A C atom (in C4H10AlO4; bonded to 3 H and O) of the adsorbed product of the step O-AlMe(OiPr)* + O3 → O-Al(OiPr)(OOOMe)* (earlier: AlMe2(OiPr) monomer binds at O-H and loses Me as CH4) on α-cristobalite SiO2(101) surface with 4.9 single silanol groups per nm² (adsorbed at an areal density of 0.61/nm²) was studied in r2SCAN+rVV10 (remark: the product may have lower forms), where its bond length C-H equals 1.09 Å, its bond length C-O equals 1.42 Å and its height above the adsorbate-free surface's top heavy atom equals 2.9 Å.
Within r2SCAN+rVV10, a C atom (in CH3; bonded to 3 H, and to O of the surface) of reacted SiMe3(NMe2) (split into C4H12NSi (on Ir and O) and CH3 (on O)) on (2×2) phase of fcc-site O on Ir(111) at 1/4 ML coverage (adsorbed at an areal density of 0.98/nm²) (remark: other products may be lower) is found to have a bond length C-H of 1.09 Å, a bond length C-O (to the surface) of 1.44 Å and a height above the adsorbate-free surface's top heavy atom of 1.7 Å.
A C atom (bonded to 3 H and C) of intact adsorbed EtSH on clean α-Al2O3(0001) (adsorbed at an areal density of 0.73/nm²) was studied in r2SCAN+rVV10, where its bond length C-H equals 1.09 Å, its bond length C-C equals 1.52 Å and its height above the adsorbate-free surface's top heavy atom equals 3.0 Å.
Within r2SCAN+rVV10, a C atom (bonded to 3 H and S) of intact adsorbed MeSO3H on Ru(0001) with a quarter monolayer of atomic oxygen adsorbed at hcp hollows in a (2×2) arrangement (adsorbed at an areal density of 0.99/nm²) (remark: at best metastable, as a reacted form is lower) is found to have a bond length C-H of 1.09 Å, a bond length C-S of 1.76 Å and a height above the adsorbate-free surface's top heavy atom of 2.5 Å.
Within r2SCAN+rVV10, a C atom (bonded to H, 2 C and Hf; C-C 1.41 to 1.42 Å, C-Hf 2.53 Å; one of 5 alike) of intact adsorbed HfCp2Me2 on Mo(110) (clean surface) (adsorbed at an areal density of 0.89/nm²) (remark: partly dissociated, with a bond stretched by over 18%; at best metastable, as a reacted form is lower) is found to have a bond length C-H of 1.08 Å and a height above the adsorbate-free surface's top heavy atom of 3.9 Å.
Within r2SCAN+rVV10, a C atom (bonded to H and 2 C; one of 3 alike) of intact adsorbed pyridine on F-terminated m-HfO2(-111) (18.3 F nm⁻²) (adsorbed at an areal density of 0.76/nm²) (remark: the surface is metastable, as it has a lower form; a bond of the surface opens) is found to have a bond length C-H of 1.08 Å, a shortest bond length C-C of 1.38 Å, a longest bond length C-C of 1.39 Å and a height above the adsorbate-free surface's top heavy atom of 2.2 Å.
A C atom (in C12H30HfN3; bonded to 3 H and C; one of 6 alike) of the adsorbed product of the step N-H* + Hf(NEt2)4 → N-Hf(NEt2)3* + HNEt2 on β-Si3N4(0001) slab terminated by 6.0 NH2 and 6.0 NH per square nanometer of surface (adsorbed at an areal density of 0.67/nm²) was studied in r2SCAN+rVV10 (remark: the product may have lower forms), where its bond length C-H equals 1.09 Å, its bond length C-C equals 1.53 Å and its height above the adsorbate-free surface's top heavy atom equals 5.6 Å.
Within r2SCAN+rVV10, a C atom (in C5H7O; bonded to H and 2 C) of reacted acetylacetone (enol) (split into C5H7O (on Si) and OH (on Si)) on clean Si(100)-p(2×2) with buckled dimers (adsorbed at an areal density of 0.85/nm²) (remark: other products may be lower) is found to have a bond length C-H of 1.09 Å, a shortest bond length C-C of 1.38 Å, a longest bond length C-C of 1.42 Å and a height above the adsorbate-free surface's top heavy atom of 2.2 Å.